hexagonal molybdenum(IV) telluride, substitutional beryllium impurity at the molybdenum site, with the pure elements as reservoirs
functional: DFT-HSE06
remark: a hybrid suits this metal reservoir poorly; not checked against measurements
defect formation enthalpy with the Fermi energy at midgap: 2.89 eV
most stable charge state with the Fermi level at midgap: -1 e
formation energy at the VBM for charge state +1: 2.92 eV
formation energy at the VBM for charge state -1: 3.50 eV
formation energy at the VBM for charge state -2: 4.38 eV

orthorhombic germanium monoselenide, substitutional scandium impurity at the germanium site, with the pure elements as reservoirs
functional: rev-vdW-DF2 with HSE06 band edges
remark: not checked against measurements
defect formation enthalpy with the Fermi energy at midgap: -2.31 eV
most stable charge state with the Fermi level at midgap: 1 e